Calculated properties

Calculations on monoclinic Al11PtSr (No. 12) with r²SCAN yield a Vzz(Pt) of 2.47 ×10²¹ V/m² and a (Vxx − Vyy)/Vzz at the Pt site of 0.94.
With r²SCAN, we obtain for tetragonal Zn2AuNi3 (No. 123) a Vzz(Au) of 2.18 ×10²¹ V/m², a (Vxx − Vyy)/Vzz at the Au site of 0.00, a magnitude of e²qQ/h at the Au site of 28.8 MHz and a highest nuclear quadrupole resonance frequency of gold of 14.4 MHz.